Calculated properties

harmonic transition-state theory on rev-vdW-DF2 run on reaction Rh(acac)(cod)* → Rh(cyclo[CCH2CH2CHCHCH2CH2CH])(acac)* + H* on Rh(100), acac: acetylacetonate, cod: 1,5-cyclooctadiene (remark: this method missed its lab check on barriers) finished: log10 of the forward rate coefficient in s⁻¹ at 200 °C = 12.8, log10 of the forward rate coefficient in s⁻¹ at 300 °C = 12.7, log10 of the forward rate coefficient in s⁻¹ at 400 °C = 12.8, common logarithm of the rate constant of the back reaction in s⁻¹ per site, at 300 °C and unit coverages = 5.8, common logarithm of the reaction probability per molecule striking the surface from the gas at 300 °C = 0.0
RPBE on rescaled r2SCAN geometries run on TiSi (Pnma, no. 62), Br(i) center, Br on the Si site with the host atom pushed off it, p(Br2) = 1 bar, assuming no compound formation (remark: not checked against measurements; the lowest interstitial has a host atom off its site, which may take a high barrier to reach; in the undisturbed crystal it would dissolve less, bind to vacancies more strongly and perhaps move faster; the small cell strains the interstitial, raising its energy) finished: log10 of the equilibrium concentration of dissolved Br in atoms per host atom at 100 °C = -92.7, log10 of the equilibrium concentration of dissolved Br in atoms per host atom at 400 °C = -53.5, log10 of the equilibrium concentration of dissolved Br in atoms per host atom at 800 °C = -35.3
DFT-r2SCAN run on bulk CdTe (F-43m) in which 3.12% of the tellurium sites are occupied by phosphorus (impurity density 4.5×10²⁰ cm⁻³), periodically arranged neutral dopants, cell fixed to the undoped r2SCAN+rVV10 one (remark: not checked against measurements) finished: average relative lattice constant change expected on relaxing the supercell = -0.352 %, linear lattice dilation per unit dopant density = -7.80 Å^3, calculated ΔEg from dopant-induced strain only = 0.034 eV
DD-r2SCAN run on baddeleyite-type HfO2, Sn(Hf)-H(i) complex, total magnetic moment 0 μB for q = -1 and 1 μB for q = -2, metastable configuration at q = -1 (remark: one charge is never the lowest (negative U); the pair isn't bound at some charges; from an extrapolated curve; such barriers missed their lab check, and real ones can be far lower) finished: classical electron-capture energy barrier from the crossing of the configuration-coordinate curves, initial charge -1 = 0.00 eV, ΔEb for e⁻ capture (Marcus), initial charge state -1 = 0.01 eV
LAK on r2SCAN geometries run on amorphous In-Zn oxide (In:Zn = 1:2), O atom (bonded to 3 In and 1 Zn; 2.96 Å from the defect) at an O vacancy holding one H (charge -1; as H on metal; the missing O was bonded to 3 In and 1 Zn; nearest metals In at 2.2 Å, In at 2.2 Å, Zn at 2.3 Å, In at 2.3 Å and In at 3.1 Å) (remark: such values missed their lab check; a learned potential made the glass; it may ionize in a larger cell; metals trap two of the electrons, and in HSE06 such forms are almost never as stable as charge +1) finished: ¹⁷O quadrupole coupling constant (C_Q) = 1.70 MHz
DFT-PBEsol run on Nb (Im-3m, no. 229), P solute substituting for Nb at the edge dislocation with Burgers vector 1/2⟨111⟩, dislocation with b = 1/2⟨111⟩ lying along ⟨112⟩ in the (110) slip plane, defect–image distance 8.0 Å along the line finished: dNN(P) in the bulk = 2.78 Å, Löwdin charge of P in the bulk = -0.24 e
ωB97M-V//ωB97X-D3(BJ) run on gas-phase reaction GeCl2(NH2)2 + NH3 → GeCl(NH2)3 + HCl (remark: this method missed its lab check on activation energies; the saddle lies below the separated products) finished: activation enthalpy at 298 K relative to the separated reactants on the singlet surface = 20.4 kJ mol⁻¹
DFT-HSE06 run on zinc-blende GaP (F-43m), S on P's site next to a vacancy of Ga, charge 0, spin 1, about C3v symmetry, nucleus: Ga with 4 P at 2.36 to 2.37 Å, 4.63 Å from the atom with the most spin, mean of 3 alike (remark: the isotropic part lacks core polarization) finished: smallest-magnitude principal value of the ⁶⁹Ga hyperfine tensor = -4.81 MHz, intermediate-magnitude principal value of the ⁶⁹Ga hyperfine tensor = -4.98 MHz, ⁶⁹Ga principal hyperfine coupling constant (largest in magnitude) = -5.29 MHz
PBEsol ΔSCF on r2SCAN geometries run on α-quartz GeO2 (P3121, no. 152), Y(Ge)-Y(Ge) complex, charge 0, atom: O with 1 O at 1.47 Å, 1 Ge at 1.81 Å and 1 Y at 2.52 Å, part of the defect (remark: such values missed their lab check; less sure, as charge may have moved towards the hole) finished: O 1s core-level shift relative to the perfect crystal = 1.66 eV
DFT (LDA) run on polar orthorhombic (Pca21) ZrO2 with Ce on 12.5% of the cation sites, (111) film at +2% biaxial strain, one quasi-random Zr28Ce4O64 cell, lowest unconstrained path found for polarization reversal in 32 formula units (remark: not checked against measurements; its saddle is one of uniform reversal) finished: ferroelectric switching barrier = 8.0 meV per formula unit
r2SCAN+rVV10 run on AlN(10-10), with one NH2 on each top Al and one H on each top N, band of the Hf-N stretch of NH bonded to Al and Hf (one mode per cell) at the reacting site after the step N-H* + N-Hf(NH2)3* → (N)2Hf(NH2)2* + NH3 (earlier: HfCl4 binds at N-H and loses Cl as HCl, then NH3 replaces the grafted group's Cl with NH2, releasing HCl (three times)), 0.9 nm² cell (remark: the product may have lower forms; less sure, as it couples to atoms that were held) finished: assigned motion's contribution to the vibrational band = 46 %
HSE06 on r2SCAN geometries run on a-In–Ga–Zn–O with cation ratio In:Ga:Zn = 3:2:1, O atom (bonded to 3 In and 1 Ga; 2.69 Å from the defect) at an O vacancy (charge 0; the missing O was bonded to 1 In, 2 Ga and 1 Zn; nearest metals In at 1.6 Å, Ga at 1.6 Å, Ga at 2.7 Å, Zn at 3.1 Å and Ga at 3.2 Å) (remark: such values missed their lab check; a learned potential made the glass; the structure isn't a minimum in HSE06) finished: ¹⁷O quadrupole coupling constant (C_Q) = 1.59 MHz
DFT-r2SCAN run on amorphous ternary oxide containing indium and gallium in a mole ratio of 1 to 5, O atom (bonded to 1 In and 2 Ga; to 1 In and 3 Ga without the defect; 3.13 Å from the defect) at an O vacancy (charge 0; the missing O was bonded to 3 Ga; nearest metals Ga at 1.5 Å, Ga at 2.0 Å, Ga at 2.1 Å, In at 3.5 Å and Ga at 3.7 Å) (remark: such values missed their lab check; a learned potential made the glass) finished: ¹⁷O quadrupole coupling constant (C_Q) = 3.48 MHz, EFG asymmetry parameter η = 0.78
DFT-r2SCAN run on wurtzite GaN (P63mc), Ca on Ga's site next to P on N's site, net spin 0 μB at charge +3 and 1 μB at charge +2, in a metastable form at charge +3 (remark: it has rearranged away from the named sites; one charge is never the lowest (negative U); the same atoms are lower as another defect; one charge would lose its carrier to a band; such barriers missed their lab check, and real ones can be far lower) finished: classical h⁺ capture barrier (CCD curve crossing, q_initial = +2) = 0.30 eV, Marcus barrier height for hole trapping at the defect with charge +2 = 0.29 eV
r2SCAN with a full core hole run on amorphous In-Ga-Zn oxide (In:Ga:Zn = 4:2:3), O atom (neighbours Ga at 1.86 Å (which has 4 O), Ga at 1.88 Å (5 O), Zn at 2.04 Å (5 O), Ga at 2.31 Å (5 O)), defect-free, quenched sample 6, 1 eV broadening, energy scale calibrated to ZnO's measured peak (remark: such values missed their lab check; a learned potential made the glass) finished: O K-edge absorption onset at a cross section of 0.25 Mb = 532.92 eV, E_centroid (O K-edge XAS, 528–548 eV) = 538.94 eV, position of the 1st of 2 absorption peaks at the O K edge = 535.6 eV, energy of the 2nd of 2 peaks in the O K-edge XANES = 539.5 eV
DFT-r2SCAN run on Ru2Al3 (I4/mmm, no. 139), K diffusion by exchange with a vacancy, substitutional on the Al site, paired with V_Al (remark: not checked against measurements; an upper bound; activation energies built on it missed their lab check) finished: migration energy in the (001) plane = 2.21 eV, upper limit on the migration energy for diffusion in all three dimensions = 4.24 eV
rev-vdW-DF2 run on Al(CH3)3I/Al-terminated Al3Ta(110) with an C precoverage of 8.6 nm⁻², periodic surface cell of 1.4 square nanometres (remark: the surface itself rearranges; the layer rearranges into a lower form than its reference; an adsorbate has partly split; the layer has a lower arrangement that the search missed; may include a further rebuilding of the surface) finished: minimum adsorbate–surface C–Al distance = 2.50 Å, minimum adsorbate–surface I–Al distance = 2.77 Å, length of the longest Al-C bond within the adsorbed species = 2.01 Å, length of the Al–I bond in the adsorbed state = 3.10 Å
DFT-HSE06 run on GaAl3P4 (P-43m, no. 215), Na(Ga) center, ordered alloy finished: PL band width W(300 K) for electron capture by the -1 state = 0.33 eV
DFT-r2SCAN run on fluorine substituting for oxygen in amorphous indium gallium zinc oxide (In:Ga:Zn = 2:2:1), charge -1, as a fluoride ion, with two electrons trapped near it, with F bonded to In at 2.25 Å, In at 2.30 Å, In at 2.52 Å (remark: a learned potential made the glass) finished: highest harmonic frequency from a partial Hessian of the defect atoms only = 283 cm^-1, Bader charge on that F atom = -0.82 e
RPBE run on Ti hopping along the Ir/TiN coincidence interface (Ir(111) ∥ TiN(111), N-terminated), coincidence-site match of 16:13 surface cells, θ = 13.9°, TiN strain 0.8%, 0.8% (remark: the same calculation in r2SCAN missed its lab check; an idealized interface) finished: Ti interstitial/interstitialcy migration energy, [-101] direction = 2.19 eV, Ti interstitial/interstitialcy migration energy, [1-21] direction = 2.19 eV
r2SCAN molecular dynamics run on Si0.5Ge0.5(100)-(2×1), with one Cl on each dimer atom, one impact of a neutral 50 eV Ar atom, incident at 55° from the normal, on a line that passes 1.64 Å from Cl 2.0 Å above the top and 1.44 Å from Cl 1.9 Å above the top, slab at 0 K, depths below the host's highest atom, negative above it (remark: one trajectory, not a mean) finished: projectile–nearest-atom separation at 106.4 fs = 3.81 Å
DFT-PBEsol run on p(2×2) asymmetric-dimer phase of bare Ge(100), band of the Mo-O stretch of O bonded to Mo (one mode per cell) at the reacting site after the step MoO2Cl2 → MoO2Cl* + Cl*, slab model with a cell area of 1.3 nm² (remark: the product may have lower forms) finished: d_avg of the bonds involved in the stretching mode = 1.686 Å
LAK on r2SCAN geometries run on a-In–Ga–Zn–O with cation ratio In:Ga:Zn = 1:3:2, O atom (bonded to 2 Ga and 1 Zn; 2.91 Å from the defect) at an O vacancy holding two H (charge 0; as two H on metals; the missing O was bonded to 1 Ga and 3 Zn; nearest metals Zn at 1.7 Å, Zn at 2.0 Å, Ga at 2.3 Å, Zn at 2.9 Å and Ga at 3.2 Å) (remark: such values missed their lab check; a learned potential made the glass; the sign means little, as η is near 1) finished: ¹⁷O quadrupole coupling constant (C_Q) = -4.07 MHz
r2SCAN on r2SCAN+rVV10 geometries run on substrate-free ZrO2 film with a thickness of 5 cation layers, cut parallel to the (111) plane of the polar Pca21 crystal, polar along c, each face carrying 4 H2O per 46 Å² surface cell (remark: not checked against measurements; some molecules are loosely bound and turn easily; sensitive to the arrangement of H) finished: vacuum level difference between the polar faces (positive minus negative) = -1.24 eV
DD-PBE0 run on interstitial H in a non-crystalline In-Sn-Zn mixed oxide (In:Sn:Zn = 4:1:1 by moles of metal) (remark: a learned potential made the glass; not checked against measurements; only 5 of 18 sites gave a value; in r2SCAN it would probably ionise first at some sites; a larger cell would probably lower r2SCAN's barrier at most sites) finished: σ of the lowest single-hop energy barrier over sites, metal-bound H → hydroxyl, charge -1 = 0.36 eV
DFT-r2SCAN run on amorphous In-Zn oxide (In:Zn = 5:1), O atom (bonded to 3 In; 2.70 Å from the defect) at an O vacancy holding two H (charge 0; as two H on metals; the missing O was bonded to 3 In; nearest metals In at 1.8 Å, In at 2.2 Å, In at 2.3 Å, In at 3.1 Å and In at 3.3 Å) (remark: not checked against measurements; a learned potential made the glass; includes a lasting rearrangement of the glass; with the core hole its sign may differ) finished: initial-state O 1s core-level shift (CLS) from the mean O binding energy in the defect-free film = -0.46 eV, defect-induced initial-state shift in the O 1s binding energy of the same atom = -0.13 eV
DFT (LDA) run on perovskite BaTiO3 with 1 Ba replaced by La and 1 Ti by Al in a supercell of 8 formula units, one quasi-random atomic arrangement, vanishing stress tensor, symmetry R3m, pseudo-cubic axes a, b, c from shortest to longest (remark: not checked against measurements; the cell is polar, so this may be a frozen ferroelectric's response; includes local shifts around the defects) finished: polarization estimated from nominal ionic charges = 8.3 μC cm⁻²
DFT-r2SCAN run on Ti on Zr's site in amorphous Ru50Zr50, mean over sites (remark: not checked against measurements; a learned potential made the glass; only 1 site gave a value) finished: substitutional formation energy referenced to bulk Ti and bulk Zr = 0.23 eV
RPBE//rev-vdW-DF2 run on reaction Al(N(CH3)2)2(Me-amd)* → Al(N(CH3)2)2* + Me-amd* on Al/Cu-terminated θ-CuAl2(101), Me-amd: N,N'-dimethylacetamidinate (remark: this method puts whole depositions too far uphill) finished: ΔE of reaction with adsorbates at infinite separation = -0.02 eV
HSE06 on r2SCAN geometries run on a-In–Ga–Zn–O with cation ratio In:Ga:Zn = 1:4:1, O atom (bonded to 1 In, 2 Ga and 1 Zn; 2.89 Å from the defect) at an O vacancy (charge 0; the missing O was bonded to 2 Ga; nearest metals Ga at 1.7 Å, Ga at 1.7 Å, Zn at 2.7 Å, Ga at 2.9 Å and Zn at 3.1 Å) (remark: such values missed their lab check; a learned potential made the glass) finished: ¹⁷O quadrupole coupling constant (C_Q) = -2.94 MHz
HSE06 on r2SCAN geometries run on amorphous ternary oxide containing indium and gallium in a mole ratio of 2 to 1, O atom (bonded to 4 In; 2.92 Å from the defect) at an O vacancy holding two H (charge +2; as one H on metal and a hydroxyl; the missing O was bonded to 2 In and 2 Ga; nearest metals Ga at 1.8 Å, Ga at 1.9 Å, In at 2.7 Å, In at 3.2 Å and Ga at 3.5 Å) (remark: such values missed their lab check; a learned potential made the glass; includes a lasting rearrangement of the glass) finished: ¹⁷O quadrupole coupling constant (C_Q) = 4.62 MHz
DFT-r2SCAN run on zircon (ZrSiO4), P(Si)-V(Si) complex, charge -3, Cs symmetry, atom: the defect's P, with 4 O as neighbours finished: highest local vibrational mode (LVM) frequency with only this atom allowed to move = 808 cm^-1, single-atom vibrational frequency along the axis of intermediate stiffness with all other atoms frozen = 730 cm^-1, lowest vibrational wavenumber from the single-atom partial Hessian (all other atoms frozen) = 694 cm^-1